## rhombohedral ZnInGaO4 (zinc indium gallium oxide) (R3m, no. 160), Fe atom occupying a Ga lattice site (Fe_Ga)
r²SCAN with HSE06 band edges results
no. of unpaired e⁻ (charge +1): 4
no. of unpaired e⁻ (charge 0): 5